{"compound": "diamond cubic Si", "space_group": "Fd-3m", "system": "interstitial Cr, charge +1, spin 5/2, about Td symmetry, nucleus: Cr with 10 Si at 2.47 to 2.76 Å, part of the defect and with the most spin", "method": "HSE06", "remark": "transition-metal guests' couplings missed their lab check; the orbital term is left out, and may be large", "⁵³Cr principal hyperfine coupling constant (smallest in magnitude) [MHz]": 17.8, "intermediate-magnitude principal value of the ⁵³Cr hyperfine tensor [MHz]": 17.8, "⁵³Cr A-tensor principal component of largest magnitude [MHz]": 17.8, "core spin-polarisation contribution to the ⁵³Cr Fermi contact term [MHz]": 42.5}